{"compound": "NbP", "space_group": "I4_1md, no. 109", "system": "unsupported 0.67-nm-thick nanosheet with (100) faces, made, 4 atomic planes, ordered array of 2.6 H adatoms per nm² on the upper surface", "method": "PBEsol + non-self-consistent spin-orbit coupling on rescaled r2SCAN geometries", "Fermi-level DOS normalized per conductor atom [states/(eV atom)]": 0.660}
{"compound": "Al3Sc", "space_group": "Pm-3m, no. 221", "system": "Ir randomly substituted for Al, Al-site fraction 16%, overall site fraction 12.0/100", "method": "LDA on PBEsol geometries", "electronic density of states at the Fermi energy, N(EF) [states/(eV atom)]": 0.43}
{"compound": "Cu", "space_group": "Fm-3m, no. 225", "system": "Ga randomly substituted for Cu, 12.0 for every 100 atomic sites of the perfect crystal", "method": "LDA on PBEsol geometries", "electronic density of states at the Fermi energy, N(EF) [states/(eV atom)]": 0.29}
{"compound": "Ta2Si", "space_group": "I4/mcm, no. 140", "system": "unsupported 1.03-nm-thick nanosheet with (100) faces, made, 10 atomic planes, top and bottom surfaces terminated by silicon", "method": "RPBE on rescaled r2SCAN geometries", "electronic density of states at the Fermi energy, N(EF) [states/(eV atom)]": 0.432}
{"compound": "amorphous-phase Mo60Si15C25", "system": "from a melt-quench simulation", "method": "r2SCAN on PBEsol geometries", "remark": "some light atoms bonded to each other; a learned potential made the glass", "D(EF) [states/(eV atom)]": 0.51}
{"compound": "Pt2Si", "space_group": "I4/mmm", "system": "free-standing 0.41 nm thick (112) film, 2 atomic layers", "method": "PBEsol on rescaled r2SCAN geometries", "electronic density of states at the Fermi energy, N(EF) [states/(eV atom)]": 0.482}
{"compound": "Nb3Al", "space_group": "Pm-3n, no. 223", "system": "free-standing wire, 0.63 nm across and running along [111],, wire stoichiometry Al4Nb12, 16 atoms in the 1D unit cell", "method": "RPBE on rescaled r2SCAN geometries", "remark": "partly reconstructed from the ideal cut; functionals differ widely on its moments; its moments gain little, and may vanish with more k-points", "broadened density of states at the Fermi level (EF in the band gap) [states/(eV atom)]": 0.283}
{"compound": "Al3Hf", "space_group": "I4/mmm", "system": "free-standing 1.41 nm thick (112) film, D022 structure, 6 atomic layers", "method": "RPBE on rescaled r2SCAN geometries", "electronic density of states at the Fermi energy, N(EF) [states/(eV atom)]": 0.443}
{"compound": "Rh", "space_group": "Fm-3m", "system": "randomly placed Ge atoms on Rh sites, 5.8 per 100 lattice sites", "method": "LDA on PBEsol geometries", "electronic density of states at the Fermi energy, N(EF) [states/(eV atom)]": 1.2}
{"compound": "Al2Sc", "space_group": "Fd-3m, no. 227", "system": "unsupported 0.69-nm-thick nanosheet with (100) faces, made, 7 atomic planes, top and bottom surfaces terminated by aluminum", "method": "PBEsol on rescaled r2SCAN geometries", "remark": "the relaxation wasn't fully converged; functionals differ widely on its moments", "electronic density of states at the Fermi energy, N(EF) [states/(eV atom)]": 1.18}
{"compound": "PtAl", "space_group": "P2_13, no. 198", "system": "unsupported 3.9-nm-thick nanosheet with (100) faces, made, 32 layers of atoms, each face ending in aluminum and platinum, cut 0.92 Å above the Al/Pt layer beneath", "method": "RPBE on rescaled r2SCAN geometries", "electronic density of states at the Fermi energy, N(EF) [states/(eV atom)]": 0.153}
{"compound": "OsAl", "space_group": "Pm-3m, no. 221", "system": "unsupported 1.82-nm-thick nanosheet with (111) faces, made, 21 atomic planes, top and bottom surfaces terminated by aluminum", "method": "PBEsol + non-self-consistent spin-orbit coupling on rescaled r2SCAN geometries", "electronic density of states at the Fermi energy, N(EF) [states/(eV atom)]": 0.757}
{"compound": "Re", "space_group": "P63/mmc", "system": "free-standing 0.63 nm thick (10-11) film, 6 atomic layers, both faces Re-terminated and cut 0.35 Å above the next layer", "method": "DFT-r2SCAN", "electronic density of states at the Fermi energy, N(EF) [states/(eV atom)]": 1.08}
{"compound": "MoSi2", "space_group": "I4/mmm, no. 139", "system": "unsupported 0.59-nm-thick nanosheet with (101) faces, made, 6-atomic-layer slab, Si-terminated on both sides, unrelaxed spacing of 0.99 Å to the subsurface Mo layer, ordered N adlayer of 7.4 atoms/nm² on the top surface", "method": "PBEsol on rescaled r2SCAN geometries", "remark": "partly reconstructed from the ideal cut; functionals differ widely on its moments", "Fermi-level DOS normalized per conductor atom [states/(eV atom)]": 0.597}
{"compound": "CoSi2", "space_group": "Fm-3m, no. 225", "system": "Al randomly substituted for Si, Si-site fraction 9%, overall site fraction 5.8/100", "method": "DFT-PBEsol", "electronic density of states at the Fermi energy, N(EF) [states/(eV atom)]": 0.40}
{"compound": "TiSi2", "space_group": "Fddd, no. 70", "system": "Mo randomly substituted for Ti, Ti-site fraction 36%, overall site fraction 11.9/100", "method": "r2SCAN on PBEsol geometries", "electronic density of states at the Fermi energy, N(EF) [states/(eV atom)]": 0.33}
{"compound": "CoSi", "space_group": "P2_13, no. 198", "system": "unsupported 0.62-nm-thick nanosheet with (110) faces, made, N = 12 layers, Si-terminated both sides, cleaved 0.58 Å above the next mixed Co/Si layer, N coverage 3.7 nm⁻² (ordered, top face only)", "method": "RPBE on rescaled r2SCAN geometries", "remark": "functionals differ widely on its moments", "Fermi-level DOS normalized per conductor atom [states/(eV atom)]": 0.553}
{"compound": "amorphous Ti54W36N10", "system": "melt-quenched", "method": "r2SCAN on PBEsol geometries", "remark": "a learned potential made the glass", "D(EF) [states/(eV atom)]": 0.86}
{"compound": "TaSi2", "space_group": "P6_222, no. 180", "system": "free-standing wire, 0.82 nm across and running along [10-10],, wire stoichiometry Ta10Si20, 30 atoms in the 1D unit cell", "method": "RPBE on rescaled r2SCAN geometries", "electronic density of states at the Fermi energy, N(EF) [states/(eV atom)]": 0.585}
{"compound": "CuAl2", "space_group": "I4/mcm, no. 140", "system": "unsupported 0.75-nm-thick nanosheet with (101) faces, made, 12-atomic-layer slab, Al-terminated on both sides, unrelaxed spacing of 0.34 Å to the subsurface Cu layer, ordered N adlayer of 4.3 atoms/nm² on the top surface", "method": "PBEsol on rescaled r2SCAN geometries", "remark": "partly reconstructed from the ideal cut", "Fermi-level DOS normalized per conductor atom [states/(eV atom)]": 0.246}